Computed values

Au2InTe4Tl(0 1 0) surface in I222
functional: r2SCAN
E_surf: 0.07 J/m^2

ReSi(10-10) surface in P-6m2
functional: r2SCAN
E_surf: 2.61 J/m^2

antifluorite Ir2P(1 0 0) surface
functional: r2SCAN
E_surf: 1.99 J/m^2

LiPdAg6 in Fm-3m, (111) surface
functional: r2SCAN
E_surf: 0.94 J/m^2

IrTe3(0 1 0) surface in Pca2_1
functional: r2SCAN+rVV10
E_surf: 0.61 J/m^2

GeTe(0 1 1) surface in Pnma
functional: r2SCAN+rVV10
E_surf: 0.33 J/m^2

Gd2PbS4(1 1 0) surface in I-42d
functional: r2SCAN
E_surf: 0.56 J/m^2

BH2NO(0 0 1) surface in P-1
functional: r2SCAN+rVV10
remark: perhaps lowered by a distortion
E_surf: 0.19 J/m^2

KO8Re2Tl(0 0 1) surface in P2_1
functional: r2SCAN
E_surf: 0.14 J/m^2

Sb2Zn(1 1 1) surface in P4_12_12
functional: r2SCAN+rVV10
E_surf: 0.57 J/m^2

Sr2Ta2O7 in Fd-3m, (110) surface
functional: r2SCAN
remark: may be polar
E_surf: 1.56 J/m^2

AlB4Cr4(0 1 0) surface in Immm, non-spin-polarized
functional: PBEsol
E_surf: 2.77 J/m^2

In3LiMg2Na2(0 0 1) surface in P-4m2
functional: r2SCAN
E_surf: 0.50 J/m^2

BiInPb4(1 0 0) surface in Amm2
functional: r2SCAN
E_surf: 0.25 J/m^2

Cs2OTe2 in Cc, (111) surface
functional: r2SCAN+rVV10
remark: perhaps lowered by a distortion
E_surf: 0.21 J/m^2

F3PbTl(10-11) surface in R3m
functional: r2SCAN+rVV10
remark: may be polar
E_surf: 0.42 J/m^2

Sr2CaTi3Pd6Sb6 in Fdd2, (110) surface
functional: r2SCAN
E_surf: 0.93 J/m^2

CaLa2Se4(1 0 0) surface in I-42d
functional: r2SCAN
E_surf: 0.60 J/m^2

BaBi7O21Rb6(40-41) surface in R-3
functional: r2SCAN
E_surf: 0.88 J/m^2

Al3KP4Sn(0001) surface in P3m1
functional: r2SCAN+rVV10
remark: may be polar
E_surf: 0.70 J/m^2

GaLiN3Nb(2 0 1) surface in P2_1
functional: r2SCAN
E_surf: 1.26 J/m^2

BaOs4B4 in P42/n, (110) surface
functional: r2SCAN
E_surf: 1.48 J/m^2

Pt4SiTh(11-23) surface in P6/mmm
functional: PBEsol
E_surf: 1.58 J/m^2

AgHg2O4P(0 2 1) surface in Pbam
functional: r2SCAN
E_surf: 0.51 J/m^2

Y4C3 in I-43d, (100) surface
functional: r2SCAN
E_surf: 1.40 J/m^2

AlGe6Li(1 1 0) surface in P-1
functional: r2SCAN+rVV10
E_surf: 1.14 J/m^2

PW(1 1 0) surface in I4_1md
functional: r2SCAN
E_surf: 1.83 J/m^2

HNb2O3Ta(1 0 0) surface in P4/mmm
functional: r2SCAN
E_surf: 1.61 J/m^2

CdCo4Sc(2 1 1) surface in F-43m
functional: r2SCAN
E_surf: 1.99 J/m^2

Se4Sn2Zr(1 0 -1) surface in C2/m
functional: r2SCAN+rVV10
E_surf: 0.17 J/m^2

ZnMnTi2O6 in R3, (2-1-16) surface
functional: r2SCAN+U
remark: may be polar
E_surf: 1.35 J/m^2

LiZnP in F-43m, (110) surface
functional: r2SCAN
E_surf: 0.67 J/m^2